At the harmonic transition-state theory on rev-vdW-DF2 level, Al(C₂H₅)Cl* → Al(C₂H₅)* + Cl* on the Al-terminated Ni₂Al₃(101̄1) surface (remark: this method missed its lab check on barriers) shows a decadic logarithm of the forward rate coefficient in s⁻¹ at 200 °C of 11.9, a decadic logarithm of the forward rate coefficient in s⁻¹ at 300 °C of 11.9, a decadic logarithm of the forward rate coefficient in s⁻¹ at 400 °C of 12.0 and a log₁₀(k_−1/s⁻¹), reverse step, per site with θ = 1 for each reacting adsorbate, T = 300 °C of 8.0.

According to harmonic transition-state theory on r²SCAN+rVV10//rev-vdW-DF2, the reaction Al(CH3CH(CH2)CH3)3F* + ZrF3* → Al(CH3CH(CH2)CH3)2F* + Zr(CH3CH(CH2)CH3)F3* on Al-terminated D023-ZrAl3(110) (remark: the same calculation in rev-vdW-DF2 missed its lab check on barriers; the barrier may be too low, as DFT didn't follow the whole path) has a common logarithm of the rate constant of the forward reaction in s⁻¹ per site, at 200 °C and unit coverages of 9.2, a common logarithm of the rate constant of the forward reaction in s⁻¹ per site, at 300 °C and unit coverages of 9.5, a common logarithm of the rate constant of the forward reaction in s⁻¹ per site, at 400 °C and unit coverages of 9.7 and a log₁₀(k_−1/s⁻¹), reverse step, per site with θ = 1 for each reacting adsorbate, T = 300 °C of 1.9.

At the harmonic transition-state theory on RPBE//rev-vdW-DF2 level, the reaction CH3* → CH2* + H* on Ni-terminated δ-Ni2Si(100) (axes b < a < c) precovered with 7.6 CH3 per nm² (1.05 nm² cell) (remark: the layer rearranges into a higher form than its reference, and a lower one may exist; the search may have missed a lower arrangement of the layer) shows a decadic logarithm of the forward rate coefficient in s⁻¹ at 200 °C of 7.4, a decadic logarithm of the forward rate coefficient in s⁻¹ at 300 °C of 8.4, a decadic logarithm of the forward rate coefficient in s⁻¹ at 400 °C of 9.1 and a log₁₀(k_−1/s⁻¹), reverse step, per site with θ = 1 for each reacting adsorbate, T = 300 °C of 10.6.

At the harmonic transition-state theory on r²SCAN+rVV10//rev-vdW-DF2 level, the reaction SiCl4* → SiCl3* + Cl* on Si-terminated TaSi2(10-12) precovered with 15.7 F per nm² (1.53 nm² cell) (remark: the same calculation in rev-vdW-DF2 missed its lab check on clean surfaces' barriers; the surface itself rearranges; the layer rearranges into a lower form than its reference; the layer has a lower arrangement that the search missed; the barrier may be far too high, as the path may not begin at the reactant's lowest pose; counts from the reactant's rearranged layer; the top may be too high, as its layer is in a higher form than the reactant's; the search may have missed a lower arrangement of the layer; may include a further rebuilding of the surface; may be too fast, as any rise to the separated fragments isn't counted) shows a decadic logarithm of the forward rate coefficient in s⁻¹ at 200 °C of -10.3, a decadic logarithm of the forward rate coefficient in s⁻¹ at 300 °C of -6.5 and a decadic logarithm of the forward rate coefficient in s⁻¹ at 400 °C of -3.7.

At the harmonic transition-state theory on RPBE//rev-vdW-DF2 level, SiH₂I₂(ads) → SiH₂I(ads) + I(ads) on RhSi(011) (MnP structure, b < a < c), Si termination, Si precoverage 12.6 nm⁻² (1.58 nm² cell) (remark: the search may have missed a lower arrangement of the layer; the reactant is unbound in this method, so this means little) shows a decadic logarithm of the forward rate coefficient in s⁻¹ at 200 °C of 9.6, a decadic logarithm of the forward rate coefficient in s⁻¹ at 300 °C of 10.1 and a decadic logarithm of the forward rate coefficient in s⁻¹ at 400 °C of 10.4.

According to harmonic transition-state theory on optB88-vdW//rev-vdW-DF2, H transfer to the surface (SiH₂Cl₂* → SiHCl₂* + H*) on the Si-terminated (112) slab of tetragonal WSi₂ with a preadsorbed Cl layer of 8.0 atoms nm⁻² (1.24 nm² cell) (remark: the same calculation in rev-vdW-DF2 missed its lab check on clean surfaces' barriers; the surface itself rearranges; the layer rearranges into a lower form than its reference; the layer has a lower arrangement that the search missed; counts from the reactant's rearranged layer; the top may be too high, as its layer is in a higher form than the reactant's; may include a further rebuilding of the surface) has a decadic logarithm of the forward rate coefficient in s⁻¹ at 200 °C of -11.5, a decadic logarithm of the forward rate coefficient in s⁻¹ at 300 °C of -7.4 and a decadic logarithm of the forward rate coefficient in s⁻¹ at 400 °C of -4.5.

At the harmonic transition-state theory on optB88-vdW//rev-vdW-DF2 level, the reaction SiH4* → SiH3* + H* on Si-terminated tetragonal MoSi2(112) precovered with 2.4 (CH3)3CN per nm² (1.65 nm² cell) (remark: the same calculation in rev-vdW-DF2 missed its lab check on clean surfaces' barriers) shows a decadic logarithm of the forward rate coefficient in s⁻¹ at 200 °C of -0.3, a decadic logarithm of the forward rate coefficient in s⁻¹ at 300 °C of 1.6, a decadic logarithm of the forward rate coefficient in s⁻¹ at 400 °C of 3.0, a log₁₀(k_−1/s⁻¹), reverse step, per site with θ = 1 for each reacting adsorbate, T = 300 °C of -2.7 and a log10 of the reactive sticking coefficient at 300 °C, neglecting site blocking by the layer of -9.4.

According to harmonic transition-state theory on rev-vdW-DF2, the reaction Al(CH3CH(CH2)CH3)* → Al* + CH3CH(CH2)CH3* on Al/Cu-terminated η2-CuAl(001) (axes b < c < a) (remark: this method missed its lab check on barriers; the barrier may be too low, as DFT didn't follow the whole path) has a decadic logarithm of the forward rate coefficient in s⁻¹ at 200 °C of 8.1, a decadic logarithm of the forward rate coefficient in s⁻¹ at 300 °C of 8.9, a decadic logarithm of the forward rate coefficient in s⁻¹ at 400 °C of 9.4 and a log₁₀(k_−1/s⁻¹), reverse step, per site with θ = 1 for each reacting adsorbate, T = 300 °C of 6.9.

According to harmonic transition-state theory on rev-vdW-DF2, Ir(CH₂CHCH₂)₃* → Ir(CH₂CHCH₂)₂(CH₂CCH₂)* + H* on Ir(211) precovered with 7.7 NH/nm² (1.82 nm² cell) (remark: this method missed its lab check on clean surfaces' barriers; may be too fast, as any rise to the separated fragments isn't counted) has a decadic logarithm of the forward rate coefficient in s⁻¹ at 200 °C of 6.6, a decadic logarithm of the forward rate coefficient in s⁻¹ at 300 °C of 7.6, a decadic logarithm of the forward rate coefficient in s⁻¹ at 400 °C of 8.4 and a log10 of the reactive sticking coefficient at 300 °C, neglecting site blocking by the layer of 0.0.

According to harmonic transition-state theory on rev-vdW-DF2, the dissociation of adsorbed Si₃H₈ into adsorbed SiH₃SiHSiH₃ and H on the Br-covered, Si-terminated NbSi₂(101̄2) surface (6.5 Br nm⁻²) (1.53 nm² cell) (remark: this method missed its lab check on clean surfaces' barriers; the surface itself rearranges; an adsorbed state may be short-lived; the layer rearranges into a higher form than its reference, and a lower one may exist; the barrier may be far too high, as the top wasn't joined to the reactant; getting through the layer probably has a higher barrier; no saddle, as the path falls straight to the products) has a decadic logarithm of the forward rate coefficient in s⁻¹ at 200 °C of 1.2, a decadic logarithm of the forward rate coefficient in s⁻¹ at 300 °C of 2.8 and a decadic logarithm of the forward rate coefficient in s⁻¹ at 400 °C of 3.9.

According to harmonic transition-state theory on rev-vdW-DF2, the reaction Ti(HCl)(NH2)CpCl* → Ti(NH2)CpCl* + HCl* on N/Ti-terminated TiN(100) (remark: this method missed its lab check on barriers; close to its periodic image, so may depend on the cell's size; a reactant or product has no intact minimum) has a decadic logarithm of the forward rate coefficient in s⁻¹ at 200 °C of 11.2, a decadic logarithm of the forward rate coefficient in s⁻¹ at 300 °C of 11.6 and a decadic logarithm of the forward rate coefficient in s⁻¹ at 400 °C of 11.8.

According to harmonic transition-state theory on r²SCAN+rVV10//rev-vdW-DF2, the reaction Ru(PhEt)(chd)* + O* → Ru(cyclo[CH2CHCHCHCHCH])(PhEt)* + OH* on Ru(10-15) precovered with 5.9 O per nm² (1.69 nm² cell, PhEt: ethylbenzene, chd: 1,3-cyclohexadiene) (remark: the same calculation in rev-vdW-DF2 missed its lab check on clean surfaces' barriers; a bond is so stretched that an adsorbate may be little more than its pieces; the layer rearranges into a higher form than its reference, and a lower one may exist; the barrier may be far too high, as the path may not begin at the reactant's lowest pose; the search may have missed a lower arrangement of the layer; a lower path, on which other bonds change too, may exist; only an estimate, as no saddle converged; may be too fast, as any rise to the separated fragments isn't counted) has a common logarithm of the rate constant of the forward reaction in s⁻¹ per site, at 200 °C and unit coverages of -0.8, a common logarithm of the rate constant of the forward reaction in s⁻¹ per site, at 300 °C and unit coverages of 1.8 and a common logarithm of the rate constant of the forward reaction in s⁻¹ per site, at 400 °C and unit coverages of 3.6.